Calculated properties

With PBEsol+D3(BJ), we obtain for ordered In0.4Al0.6P (C2, no. 5) (remark: doubtful) an electron effective mass m* of 0.33 m_e.